First-principles data

crystal & space group & case & theory & remark & result & experimental value \\
\hline
Mg$_{3}$SiGe$_{2}$N$_{6}$ & #157 & - & RPBE & - & E$_{mix}$ (ref. MgGeN$_{2}$ and MgSiN$_{2}$, both P3m1) -5.802 meV/atom & - \\
ordered K$_{0.5}$Na$_{0.5}$Y$_{2}$CuS$_{4}$ & #38 & - & GGA-PBEsol & doubtful & total (electronic + ionic) dielectric constant 17.0 & - \\
Al3Ga5Te2Se2S4 & - & sheet & r²SCAN & - & formation energy per atom -0.71 eV/atom & - \\
TiHfCN & #160 & O$_{\mathrm{i}}^{×}$ defect, 28-atom cell, from the pure elements & MACE-MPA-0 (machine-learned potential) & - & formation energy E$_{f}$ 0.41 eV & - \\
MgGe2O5 & Cmcm & - & GGA-PBE & - & atomic volume 11.0 Å³/atom & - \\
Mn2TeSe & R-3m & neutral Se vacancy, 28-atom cell & GGA-PBEsol & - & average outward movement of the atoms coordinating the defect site -0.738 angstrom; largest host-atom relaxation distance 0.744 angstrom & - \\
cubic indium(III) phosphide(110) surface & #216 & 8.3 Å film & SevenNet-0+D3(BJ) (machine-learned potential) & - & γ$_{surf}$ 0.74 J/m^2 & surface energy 0.86 J/m² (single crystal, (110) face, indentation bend fracture) \\
MgI2 & - & Br substituting for I in a sheet, 1 in 24 & GGA-PBE & - & electron affinity (EA) 2.83 eV & - \\